Task: estimate the HSE result for Ti₆AlSiC₄ (P6̄m2, #187).
Answer: D(E) averaged from about 0.4 eV below to about 0.4 eV above EF 0.242 states/eV per atom

Q: What does r2SCAN+SOC give for SrCdIn (Imm2, #44)?
A: The D(E) averaged from about 0.4 eV below to about 0.4 eV above EF is 0.387 states/eV per atom.